Computed values

formula & symmetry & case & functional & remark & lowest zone-centre optic mode frequency (negative when imaginary) [cm-1] \\
\hline
Si$_2$GeSn & P$\bar{4}$m2, no. 115 & +1.2% (001) biaxial strain & GFN1-xTB (tight binding) & - & 44.14 \\
TaNbSe$_5$ & Pm, no. 6 & - & PET-OMAD-S (machine-learned potential) & - & 21.80 \\
gallium antimonide-I & - & +3% biaxial strain in (001), no Poisson relaxation & DFT (PBEsol) & - & 203.9 \\
AgIn2Sn2 & I4mm & - & DFT (PBEsol) & - & 23.17 \\
ZrWTe$_8$ & P422, no. 89 & - & WC & - & 56.22 \\
CdZn$_3$S$_4$ & P3m1, no. 156 & - & DFT (r2SCAN) & - & 42.06 \\
fluorite-type Al$_2$Cu & - & -3% (001) biaxial strain & DFT (PBEsol) & - & 260.7 \\
MnFe2Pt & P-6m2 & - & MACE-MPA-0 (machine-learned potential) & - & 62.70 \\
antiperovskite Lu$_3$InN & Pm$\bar{3}$m, no. 221 & - & DFT (r2SCAN) & - & 111.7 \\
Hf$_2$PtNiGe$_2$ & P$\bar{4}$m2, no. 115 & +2% (001) biaxial strain & DFT (r2SCAN) & - & 104.8 \\
TiNb$_4$Ru$_5$ & P4/mmm, no. 123 & - & PET-OMat-S (machine-learned potential) & - & -37.46 \\
spinel zinc thiochromite & Fd$\bar{3}$m, no. 227 & uniaxial strain ∥ [001]: -0.5% & PET-OMat-S (machine-learned potential) & - & 114.8 \\
Mn$_4$N (tetramanganese nitride) & P$\bar{4}$3m, no. 215 & - & MACE-MPA-0 (machine-learned potential) & - & 63.35 \\
Na2CuCl3 & P-3m1 & - & PET-OMAD-S (machine-learned potential) & - & -25.59 \\
Ti$_3$VC$_2$N$_2$ & Cm, no. 8 & - & GFN1-xTB (tight binding) & - & 188.2 \\
marcasite-type ruthenium diantimonide & - & - & DFT (r2SCAN) & - & 93.47 \\
Mg$_2$CdZnO$_4$ & P3m1, no. 156 & +2% (11$\bar{2}$0) biaxial strain & DFT (PBEsol) & - & 53.17 \\
hcp palladium & - & - & DFT (PBEsol) & - & 71.72 \\
RuNiCuAl & P4mm, no. 99 & - & SevenNet-0 (machine-learned potential) & doubtful: it relaxed to a cell whose proportions differ from the given one's by over 8% & 118.8 \\
GeS (germanium monosulfide) & - & sheet & rSCAN & doubtful: it relaxed to a cell whose proportions differ from the given one's by over 8% & 99.51 \\
4H-Cu & P63/mmc & - & PET-OMat-S (machine-learned potential) & - & 75.86 \\
MgY$_4$ScOs$_2$ & R$\bar{3}$m, no. 166 & - & PET-OMat-S (machine-learned potential) & - & -59.96 \\
MnB$_2$ (manganese diboride) & P6/mmm, no. 191 & -2.4% (11$\bar{2}$0) biaxial strain & DFT (PBE) & not the ground state & 379.1 \\
Pb$_2$SnTiO$_6$ & P4/mmm, no. 123 & - & MACE-MPA-0 (machine-learned potential) & - & -166.2 \\